Calculated properties

We ran HSE06 on SrAlRuO6 (P312) and found that its calculated VBM–CBM gap is 1.36 eV.
When CuAt (I4/m) is calculated with HSE06, the calculated VBM–CBM gap is 1.12 eV.
We ran r2SCAN+rVV10 on Sn4BiSb5 (I4/mmm) and found that its Sn 5s PDOS at EF (states/eV/Sn atom) is 0.11, its Sn 5p PDOS at EF (states/eV/Sn atom) is 0.24, its Bi 6s PDOS at EF (states/eV/Bi atom) is 0.060, its Bi 6p PDOS at EF (states/eV/Bi atom) is 0.39, its Sb 5s PDOS at EF (states/eV/Sb atom) is 0.036 and its Sb 5p PDOS at EF (states/eV/Sb atom) is 0.43.
When La2MgAg4Sn3 (P-4m2) is calculated with r²SCAN, the 450 nm reflectance is 48 %, the 550 nm reflectance is 50 %, the 633 nm reflectance is 51 % and the 650 nm reflectance is 50 %.
When La2Ir4ZnGe3 (P-4m2) is calculated with r²SCAN, the lightness (L*) is 77, the CIELAB a* is -2, the CIELAB b* (+ yellow, − blue) is 5 and the C* (CIELAB color) is 5.
We ran r2SCAN+rVV10 on C19H21NO3 (P1) and found that its splitting of the top two valence bands is 0.35 eV.
When CaPdSeO6 (P312) is calculated with r²SCAN, the calculated smallest valence-to-conduction band separation at the same k-point is 2.18 eV.
When Ce2H2IBr3 (P3m1) is calculated with r2SCAN+rVV10, the conduction-band density-of-states effective mass is 29 m0, the electron effective density of states (Nc) at room temperature is 3.9e+21 cm⁻³, the energy offset of the next same-spin conduction band is 0.00 eV, the hole DOS effective mass is 22 m0, the VB effective density of states at room temperature is 2.7e+21 cm⁻³ and the VB1–VB2 splitting in the spin channel of the VBM is 0.00 eV.
When MgIrGa2 (Cmcm) is calculated with r²SCAN, the heat of formation is -0.49 eV per atom.
We ran r²SCAN on V4Zn (I4/mmm) and found that its V–V nearest-neighbor distance is 2.58 Å and its V–Zn nearest-neighbor distance is 2.66 Å.
When Na2MnInSe4 (P2/m) is calculated with r²SCAN, the site-resolved magnetic moment (Mn) is 4.04 Bohr magnetons.
We ran r²SCAN on SmCu2Si2 (I4/mmm) and found that its number of 5d electrons per samarium atom in filled states is 2.4, its Sm 5d-band center vs. EF (occupied states) is -2.89 eV, its number of 3d electrons per copper atom in filled states is 9.7, its Cu 3d-band center vs. EF (occupied states) is -3.80 eV, its number of 3p electrons per silicon atom in filled states is 3.2 and its Si 3p-band center vs. EF (occupied states) is -3.53 eV.
We ran r²SCAN on CaRh3O4 (Pm-3n) and found that its bare intraband plasma frequency ħω_p is 3.62 eV, its solar absorptance at zero transmittance is 51 %, its visible light transmission (VLT) through a 10 nm film is 54 % and its ⟨ε2^inter⟩ (800–2500 nm) is 14.
We ran r2SCAN+rVV10 on SrPuH2Cl8 (C2/m) and found that its site-resolved magnetic moment (Pu) is 3.84 Bohr magnetons.
When Sr6Pd2Pt (Pnnm) is calculated with r²SCAN, the N(EF) with SOC is 0.40 per eV per atom.
When CrHfSe4 (P2/m) is calculated with r2SCAN+rVV10, the Cr-site μ_spin magnitude (incl. SOC) is 2.74 Bohr magnetons and the total spin moment M_spin with spin–orbit coupling (SOC) is 2.40 μB per formula unit.